Simulation summary

Ge3Si3N8 in R3, neutral N vacancy (next to 1 Ge and 2 Si), 28-atom cell
functional: PBE0@PBE
calculated gap between filled and empty levels: 1.729 eV
net spin moment of the cell: 1 μB
largest spin moment on one atom: 0.195 μB

NbTi3O8 in Cmmm, neutral Ti vacancy (site 1 of 2), 24-atom cell, from the pure elements
functional: r2SCAN meta-GGA
defect formation energy: 10.58 eV

pyrite-type CdS₂, (001) slab, 12.6 Å film
functional: DFT (PBEsol)
remark: doubtful: the k-points may have missed a band edge, or a crossing of bands
calculated band gap: 1.19 eV

ordered Mg₀.₅Cd₀.₅Se in I4̄2d, tetragonal, (110) slab, 4.2 Å film
functional: DFT (PBEsol)
ionization energy: 6.09 eV

GaSe in P63/mmc, (11-20) surface, 7.7 Å film
functional: DFT (PBE)
mean distance to the nearest neighbour: 2.595 Å
distance between the film's outermost nuclei: 7.055 Å
shortest distance between two atoms: 2.468 Å

NiCuAl in Imm2, (110) surface, 10.5 Å film
functional: DFT (PBE)
mean distance to the nearest neighbour: 2.469 Å
distance between the film's outermost nuclei: 8.628 Å
shortest distance between two atoms: 2.398 Å

Cd₂Zn₂Se₂STe in Pmm2, orthorhombic
functional: PET-MAD-S 1.6 (machine-learned potential)
energy of formation: -0.75 eV/atom

Co₄NbTi in F4̄3m, cubic, neutral Ti on the Co site, 24-atom cell
functional: DFT (PBE)
mean outward shift of the defect site's first shell of neighbours: 0.013 Å
largest shift of a host atom: 0.103 Å

Sn2Si4C5Ge in Pm
functional: DFT (PBEsol)
density of states within about 0.4 eV of the Fermi level: 0.100 states/eV per atom

calcite-type ZnCO₃, neutral Zn vacancy defect, 40-atom cell
functional: DFT (PBEsol)
mean outward shift of the defect site's first shell of neighbours: 0.135 Å
largest shift of a host atom: 0.178 Å

rutile CrO2 in P42/mnm
functional: DFT-LDA
density of states within about 0.4 eV of the Fermi level: 0.343 states/eV per atom
spin polarisation near the Fermi level: 99.05 %
largest spin moment on one atom: 2.213 μB

Nb₂LiNaO₆ in R3, rhombohedral
functional: HSE06@PBE
calculated widest gap near the Fermi level: 5.080 eV
calculated gap between filled and empty levels: 5.080 eV